Computed values

hydroxylated α-Al2O3(0001), with 15.3 bridging OH per nm², after adsorbing 2.9 HF per nm², 1.37 nm² cell
functional: r²SCAN+rVV10
remark: a rebuilt layer, which a real surface needn't reach; from a provisional projection
average ICOHP of the H-O bonds for added H coordinated to 1 O: -9.29 eV
⟨ICOBI⟩(H–O), added H, CN_O = 1: 0.77